monoclinic KCl5 (No. 8); r2SCAN+rVV10; hole effective mass at 2° from the a axis: 1.4 m0; effective hole mass parallel to b: 2.2 m0; mh at 2° to the (001) plane normal: 9.0 m0
monoclinic Li2ThSnS4 (No. 10); r²SCAN; mh at 10° to the (001) plane normal: 0.38 m0; effective hole mass parallel to b: 0.97 m0; hole effective mass at 10° from the a axis: 2.2 m0
monoclinic TlCdVO4 (No. 11); r2SCAN+rVV10; mh* (11° from c): 0.65 m0; effective hole mass along a direction tilted 11° from the normal to the b–c plane: 2.1 m0; effective hole mass parallel to b: 2.3 m0
rhombohedral BiFeO3 (No. 160); r2SCAN+U; mh* (ab plane): 1.3 m0; effective hole mass along the crystallographic c axis: 2.1 m0
K3Sr2TcO6 (C2/m); r²SCAN; hole effective mass along the a axis: 2.8 m0
orthorhombic RbYHgS3 (No. 63); r2SCAN+rVV10; hole effective mass along the a axis: 0.88 m0; effective hole mass parallel to b: 1.8 m0; effective hole mass along the crystallographic c axis: 2.1 m0
monoclinic RaN (No. 12); r2SCAN+rVV10; effective hole mass parallel to b: 2.7 m0; effective hole mass along a direction tilted 5° from the normal to the b–c plane: 3.6 m0; mh* (5° from c): 8.8 m0
orthorhombic CuH3IO6·H2O (No. 19); r2SCAN+rVV10; hole effective mass along the a axis: 19 m0; effective hole mass parallel to b: 41 m0
La3MgAlS7 (P63); r²SCAN; mh* (ab plane): 1.2 m0; effective hole mass along the crystallographic c axis: 1.4 m0
monoclinic C5H6N4OS (No. 15); r2SCAN+rVV10; hole effective mass perpendicular to the bc plane: 7.5 m0; effective hole mass along the crystallographic c axis: 13 m0; effective hole mass parallel to b: 15 m0
Sc2V2O7 (C2/m); r2SCAN+U; hole effective mass at 33° from the a axis: 1.4 m0; mh at 33° to the (001) plane normal: 6.4 m0; effective hole mass parallel to b: 7.6 m0
C22H10Br2F4 (P-1); r2SCAN+rVV10; hole eff. mass (19° from [011]): 7.2 m0; hole eff. mass (19° from [101]): 19 m0; effective hole mass along a direction tilted 19° from the normal to the b–c plane: 43 m0
rhombohedral K2Zr(OH)6 (No. 148); r²SCAN; mh* (ab plane): 11 m0; effective hole mass along the crystallographic c axis: 5.6 m0
monoclinic NaAlMo2O8 (No. 15); r²SCAN; effective hole mass parallel to b: 4.6 m0; effective hole mass along a direction tilted 12° from the normal to the b–c plane: 6.5 m0; mh* (12° from c): 9.2 m0
Na2AgSb (Cmcm); r2SCAN+rVV10; hole effective mass along the a axis: 0.39 m0; effective hole mass along the crystallographic c axis: 0.45 m0; effective hole mass parallel to b: 1.3 m0
hexagonal Hg3AsS4Br (No. 186); r²SCAN; mh* (ab plane): 11 m0; effective hole mass along the crystallographic c axis: 0.74 m0
monoclinic SbAsO4 (No. 14); r²SCAN; mh* (3° from c): 1.3 m0; effective hole mass along a direction tilted 3° from the normal to the b–c plane: 2.5 m0; effective hole mass parallel to b: 2.8 m0
tetragonal VBO4 (No. 82); r²SCAN; mh* (ab plane): 3.0 m0; effective hole mass along the crystallographic c axis: 5.1 m0
triclinic C13H19N5O3 (No. 2); r2SCAN+rVV10; hole eff. mass (26° from [10−1]): 13 m0; hole eff. mass (23° from [01−1]): 26 m0; hole eff. mass (12° from [111]): 44 m0
monoclinic NaNS2O4F2 (No. 14); r²SCAN; effective hole mass along the crystallographic c axis: 3.6 m0; effective hole mass parallel to b: 15 m0
monoclinic K2ReBr2Cl4 (No. 12); r2SCAN+rVV10; effective hole mass parallel to b: 1.4 m0; effective hole mass along the crystallographic c axis: 1.5 m0
Pr2NF3 (C2/m); r²SCAN; effective hole mass parallel to b: 0.76 m0; effective hole mass along the crystallographic c axis: 14 m0
monoclinic Ni3Ti2Te3O16 (No. 8); r2SCAN+U; effective hole mass parallel to b: 1.2 m0
Ca2PbMgBr8 (P2/m); r2SCAN+rVV10; effective hole mass parallel to b: 0.61 m0; hole eff. mass (10° from [10−1]): 0.68 m0; hole eff. mass (14° from [101]): 3.5 m0